NdRu₃Si₃Th (space group P4/nmm)
functional: r2SCAN meta-GGA
density: 8.60 g/cm³
energy above competing phases: -1 meV/atom
states at Fermi level: 0.50 per eV per atom

Cs2CN2 (space group C2/m)
functional: DFT (PBE)
density: 4.02 g/cm³
energy above competing phases: 21 meV/atom
cohesive energy: 4.39 eV/atom